Simulation summary

Hf4Zr4MoW3Ir4 [P-43m] by DFT (r2SCAN) → formation enthalpy -0.47 eV per atom